Computed values

Formula & System & Theory & Remark & Result \\
\hline
Si(100)-(2×1) surface with one NH$_{2}$ and one H per dimer (all NH$_{2}$ on the same side of the dimer row) & etch step (*Si)2(*SiH)Si(NH2) + HF(g) + HF(g) → (*Si)2SiF(NH2) + *SiH2 + HF(g) (HF breaking the Si-Si dimer bond, with a second HF as the proton's relay), supercell cross-section 1.18 nm² & HSE06-D3(BJ)//r2SCAN+rVV10 & r2SCAN+rVV10 missed its lab check on barriers; a higher saddle may lie on the way; the relay never takes the proton & activation energy E$_{a}$ with respect to the adsorbed reactant state 2.06 eV; TS energy relative to isolated reactants 0.51 eV; ΔE‡_rev (from an intermediate) 2.26 eV \\
SiOCN glass (H atomic fraction 11%, model stoichiometry Si$_{40}$O$_{40}$N$_{18}$C$_{10}$H$_{14}$) & reaction Si-O + H2S → Si-SH + H-O of one molecule with one Si-O bond, at the bond with the most stable TS found & rev-vdW-DF2 on r2SCAN+rVV10 geometries & barely checked against measurements; the glass is a bond-switching model; probably about 0.2 eV too low, to judge by coupled cluster on molecules & activation barrier ΔE‡ referenced to the molecule's most stable precursor state at the bond 1.49 eV \\
hydroxylated monoclinic-phase ZrO$_{2}$($\bar{1}$11) at 4.5 bridging OH per nm² & reaction O-H* + Zr(NEt2)4 → O-Zr(NEt2)3* + HNEt2 (first ligand exchange), slab area 1.33 nm² per cell & RPBE//r2SCAN+rVV10 & r2SCAN+rVV10 missed its lab check on barriers; a barrierless path may exist & reaction barrier with respect to the adsorbed initial state 0.37 eV; TS energy relative to isolated reactants 1.56 eV; ΔE‡_rev (adsorbed products → TS) 0.37 eV \\
amorphous Ta2O5 with 4.7 OH per nm² & reaction O-H* + O-Ti(OiPr)3* → (O)2Ti(OiPr)2* + iPrOH (later ligand exchange; following O-H* + Ti(OiPr)4 → O-Ti(OiPr)3* + iPrOH; the grafted Ti is bonded to two O and one OH of the surface), 1.27 nm² cell & HSE06-D3(BJ)//r2SCAN+rVV10 & r2SCAN+rVV10 missed its lab check on barriers; one patch of a glass that a learned potential made & E$_{a}$ from the start of the path 0.23 eV; ΔE‡_rev (adsorbed products) 0.20 eV \\
clean GaP(001)-2×4 with mixed dimers & reaction Ga(C2H5)3(g) → Ga(C2H5)2* + C2H5* (dissociative adsorption; Ga(C2H5)2 goes to the P atom and C2H5 to the Ga atom) at the two atoms of one dimer (bare Ga and bare P), 2.36 nm² cell & ωB97M-V//r2SCAN+rVV10 & r2SCAN+rVV10 missed its lab check on barriers & energy barrier measured from the adsorbed state 0.54 eV; E$_{TS}$ relative to separated reactants -0.59 eV; reverse activation energy 1.01 eV; overall energy barrier (largest rise from any state to a later one) 0.54 eV \\
non-crystalline Si$_{3}$N$_{4}$ with surface concentrations [NH$_{2}$] = 4.3 nm⁻² and [NH] = 4.3 nm⁻² & etch step (*N)Si(OH)3 + H2O(g) → *NH + Si(OH)4(g) (H2O breaking the last Si-N back bond; once the site has reacted with 2 H2O), four-coordinate Si site, Si-O = 1.62/1.64/1.64 Å and Si-N = 1.75 Å in the initial state, 1.75 Å bond dissociates, 1.16 nm² periodic cell & HSE06-D3(BJ)//r2SCAN+rVV10 & r2SCAN+rVV10 missed its lab check on barriers; its edge-sharing tetrahedra may be unusually reactive; one patch of a glass that a learned potential made; one site of one small amorphous model; the surface is metastable, as it has a lower form & activation energy E$_{a}$ with respect to the adsorbed reactant state 1.78 eV \\
β-ZrF$_{4}$(100) with one additional formula unit of ZrF$_{4}$ & ligand transfer F* + SiCl4 → Cl* + SiFCl3, which hands Cl to the added Zr atom (originally bonded to 6 F; already with 1 Cl in place of as many F), 1.54 nm^2 surface supercell & RPBE//r2SCAN+rVV10 & r2SCAN+rVV10 missed its lab check on barriers & energy barrier from the adsorbed state 0.48 eV; transition state energy with respect to the separated reactants 1.22 eV; barrier for the reverse step, starting from the adsorbed products 0.80 eV; E$_{a}$,overall (largest rise from any state to a later one, incl. desorption) 1.22 eV \\
Ge(001)-(2×1) with all other surface sites capped by H & reaction B2H6(g) → BH3* + BH3(g) (dissociative adsorption; one BH3 stays on the B atom) at the two atoms of one dimer (bare Ge and bare B), periodic surface cell, 2.56 nm² & rev-vdW-DF2//r2SCAN+rVV10 & r2SCAN+rVV10 missed its lab check on barriers; a higher saddle may lie on the way; no saddle was found & E$_{a}$ from the start of the path 0.58 eV \\